Simulation summary

β-Si3N4(0001) with 6.0 NH2 and 6.0 NH per nm², after replacing 0.7 NH2 per nm² by F, 1.50 nm² cell / HSE06//r²SCAN+rVV10 / highest occupied level of the slab's upper half (relative to vacuum): -5.17 eV / lowest unoccupied level of the slab's upper half (relative to vacuum): -0.65 eV
restructured amorphous SiO2 bearing OH groups, of which 0.7 per nm² have been replaced with chlorine, lateral cell area of 1.45 nm² / r²SCAN+rVV10 (remark: one patch of a glass that a learned potential made) / highest occupied level of the slab's upper half (relative to vacuum): -8.09 eV / lowest unoccupied level of the slab's upper half (relative to vacuum): -1.70 eV